Calculated properties

LDA predicts that a two-dimensional (2D) nanosheet of NbWS₂Te₂ (Cm, #8) (2-layer slab) has a density of states within about 0.2 eV of the Fermi energy of 0.620 states/eV per atom.
GGA-PBEsol predicts that a (112̄0)-oriented Sc₂InSe surface (P6₃/mmc, #194) (thickness t = 5.4 Å) has a surface energy of 1.04 J m-2.
HSE gives a selenium substitutional on sulfur in celestine (SrSO₄) (12.5% Se doping) an a-axis length of 8.395 Å, a lattice constant b of 5.448 Å, a c of 6.941 Å, an average nearest-neighbor distance at the 4-coordinate dopant site of 1.632 Å and a ΔV_atom/V_atom of 1.391 %.
PET-MAD-S 1.6+D3(BJ) (machine-learned potential) predicts that Hg₂Zn₂S₂TeSe (Cm, #8) has a maximum zone-centre vibrational frequency of the computational cell of 274.8 cm⁻¹ and an E_mix (ref. HgZnSSe and HgZnSTe, both Cm) of 4.083 meV/atom.
r²SCAN gives a sulfur substitutional on carbon (site 3 of 3) in Ti₈C₅ (R3̄m, #166) (substituted fraction x = 1/10) (remark: doubtful: the average over energy may be far from the value at the Fermi level itself, and can even change the other way) a density of states within about 0.4 eV of the Fermi energy of 0.479 states/eV per atom.
r²SCAN predicts that a (110)-oriented Mg₂Si₃O₈ surface (C2/m, #12) (thickness t = 14.2 Å) has an E_vac − E_VBM of 7.67 eV.
rVV10+SOC gives NpOI (P4/nmm) (remark: doubtful) a density of states within about 0.2 eV of the Fermi energy of 1.261 states/eV per atom.
TASK predicts that Ca₄FeO₅ (I4/m, #87) has a net magnetic moment μ of 0.40 μB/atom.
r2SCAN+SOC gives a neutral carbon vacancy defect (next to 4 Hf and 2 Ta) in Hf₂Ta₂C₃N (Pmmm, #47) (calculated in a cell of 32 atoms) a density of states within about 0.4 eV of the Fermi energy of 0.264 states/eV per atom.
LDA (VWN) gives CsCl-type RuAl a density of states within about 0.4 eV of the Fermi energy of 0.765 states/eV per atom.
HSE12 predicts that a (110)-oriented ordered MgIn₀.₇₅Ga₀.₂₅ surface (P4/mmm, #123) (thickness t = 6.8 Å) has a WF of 3.97 eV.
SevenNet-l3i5 (machine-learned potential) gives Sr3CoC3PN2 (Pm) a cell volume per atom of 20.1 Å3/atom.